{"compound": "non-crystalline SiO2 with 4.1 surface OH groups per square nanometer", "system": "reaction AlMe3 → AlC2H6* + CH3* (AlMe3 = trimethylaluminium), 1.45 nm² supercell, gas pressure 10 Pa", "method": "transition-state theory on ωB97M-V//r²SCAN+rVV10", "remark": "r2SCAN+rVV10 missed its lab check on sticking probabilities; one patch of a glass that a learned potential made; the slab has a lower form; with estimated vibrations", "log10 of the rate constant of the reaction from the adsorbed state in s⁻¹ (250 °C)": -12.1}
{"compound": "amorphous Al2O3 with 7.2 OH per nm²", "system": "reaction PH2(tBu) → PH(tBu)* + H* (PH2(tBu) = (tert-butyl)phosphine), 1.11 nm² cell, gas at 10 Pa", "method": "transition-state theory on ωB97M-V//r²SCAN+rVV10", "remark": "r2SCAN+rVV10 missed its lab check on sticking probabilities; one patch of a glass that a learned potential made; the slab has a lower form; with estimated vibrations", "log10 of the rate constant of the reaction from the adsorbed state in s⁻¹ (250 °C)": -11.5}
{"compound": "amorphous Si3N4 with 4.3 NH2 and 4.3 NH per nm²", "system": "reaction [CHO2]* + HfCl4 → Cl* + [CHO2]HfCl3 at a full inhibitor layer of HCOOH (bound by HCOOH + NH2* → CHO2* + NH3; 4.3 per nm²), 1.16 nm² cell, gas at 10 Pa", "method": "transition-state theory on rev-vdW-DF2//r²SCAN+rVV10", "remark": "not checked against measurements; its edge-sharing tetrahedra may be unusually reactive; one patch of a glass that a learned potential made; the slab has a lower form; with estimated vibrations", "log10 of the rate constant of the reaction from the adsorbed state in s⁻¹ (250 °C)": -8.1}
{"compound": "non-crystalline HfO2 with 6.7 surface OH groups per square nanometer", "system": "reaction O-H* + HfCp(NMe2)3 → O-Hf(C5H5)(NMe2)2* + HNMe2 (HfCp(NMe2)3 = (cyclopentadienyl)tris(dimethylamido)hafnium) at a full inhibitor layer of isopropanol (bound by iPrOH + OH* → C3H7O* + H2O; 5.0 per nm²), less one molecule per cell,, 1.19 nm² supercell, gas pressure 10 Pa", "method": "transition-state theory on HSE06-D3(BJ)//r²SCAN+rVV10", "remark": "not checked against measurements; from a constrained structure, not a true saddle; one patch of a glass that a learned potential made; with estimated vibrations", "log10 of the rate constant of the reaction from the adsorbed state in s⁻¹ (250 °C)": -34.2}